Calculated properties

Crystal	Space group	Theory	Remark	Result
W<sub>2</sub>Nb<sub>2</sub>VCr<sub>3</sub>C<sub>6</sub>	No. 6	DFT-HSE06	doubtful: the cell and its end members may not have kept one structure	mixing energy relative to WNbV<sub>2</sub>C<sub>3</sub> and WNbCr<sub>2</sub>C<sub>3</sub> in the R3m structure 121.3 meV atom⁻¹
Be2SnSiAs4	I-4	DFT-r2SCAN	-	heat of formation -0.27 eV per atom